First-principles data

Ga8Al7SbAs16 (I-42m) was studied in HSE06, where its E_form equals -0.43 eV per atom.
Ge3SiO8 (Cmmm) was studied in r2SCAN, where its E_form equals -2.07 eV per atom.